Computed values

| Compound | Case | Method | Hirshfeld spin population on the C atom | Hirshfeld spin population on the S atom |
|---|---|---|---|---|
| gaseous CF3SF5⁺ | doublet, in loosely held pieces, cation of: trifluoromethylsulfur pentafluoride | ωB97X-D3(BJ) | 0.00 | 0.46 |